Simulation summary

β-trisilicon tetranitride [P6_3/m], P_N, N site with 3 Si ligands, mean bond length 1.74 Å, net spin moment 1 μB when the charge is -1 and 0 μB when it is -2, metastable geometry at charge -1 by DD-r2SCAN (remark: one charge is never the lowest (negative U)) -> transition level above valence band (-1/-2) 4.40 eV, transition level below conduction band (-1/-2) 2.55 eV
zinc-blende SiGe [F-43m], Nb_Si, ordered compound, not a random alloy, M_tot(q = +1) = 0 μB, M_tot(q = 0) = 1 μB by r²SCAN (remark: one charge would lose its carrier to a band; this method missed its lab check) -> transition level above valence band (+1/0) -0.06 eV, transition level below conduction band (+1/0) 0.84 eV